DFT results

Formula & Symmetry & Theory & Remark & Result \\
\hline
O$_{6}$PbSrTi$_{2}$ & P4/mmm & r²SCAN+rVV10 & doubtful & average electron effective mass 0.66 mₑ \\
CGeSiSn & Cm & DFT-PBE & - & lattice constant a 13.58 Å; lattice constant b 3.153 Å; c-axis length 7.239 Å; density 5.104 g cm⁻³; average nearest-neighbor distance ⟨d$_{NN}$⟩ 2.107 Å; angle β between the conventional lattice vectors a and c 103.6 ° \\
In3P2As & P3m1 & DFT-PBE & - & lattice constant a 4.268 Å; c-axis length 10.46 Å; density 4.843 g cm⁻³; average nearest-neighbor distance ⟨d$_{NN}$⟩ 2.595 Å \\
CrN$_{2}$Zr & P4/mmm & PET-OMat-S (machine-learned potential) & without LO-TO splitting & highest optical phonon frequency at Γ 528 1/cm \\